Simulation summary

r2SCAN+rVV10 run on HfTi2O6 [P321] finished: bulk modulus = 226 GPa
rev-vdW-DF2 run on copper telluride Cu2Te3 [C2/m] finished: density = 7.29 g/cm³, energy above competing phases = 30 meV/atom, states at Fermi level = 0.41 per eV per atom
PBEsol run on LuCoAl [Pnma] finished: calculated band gap = 0.00 eV
PBEsol run on calcium hafnium nitride Ca3Hf6N8 [P-3m1] finished: energy of formation = -1.68 eV per atom